Computed values

formula  space group  case  theory  migration barrier (within the (0 0 1) plane) [eV]  upper bound on the migration barrier (in all three dimensions) [eV]
GaN  P6_3mc  Pt_{i} migration, wurtzite, q=0  r2SCAN  1.17  1.89